Calculated properties

Crystal & Functional & Sn height above the topmost atoms of the clean surface [Å] & off-site displacement of Sn [Å] & Nearest Sn–Al separation [Å] & Nearest Sn–Ru separation [Å] & Bader charge on Sn [e] & Maximum host-atom displacement [Å] \\
\hline
Sn in place of one Ru atom 4.2 Å below the Al/Ru-terminated RuAl(110) surface & rev-vdW-DF2 & -4.14 & 0.09 & 2.75 & 2.84 & -0.45 & 0.28 \\